- a-SiO2 slab with 4.1 surface OH per nm², (1-ethyl-1,4-cyclohexadiene)(ethylbenzene)ruthenium adsorbed, 1.45 nm² cell: ωB97M-V//r²SCAN+rVV10 (remark: not checked against measurements; one patch of a glass that a learned potential made; the reference surface relaxed to a lower form; the slab has a lower form) molecular adsorption energy, E(surface + molecule) − E(surface) − E(molecule) -1.37 eV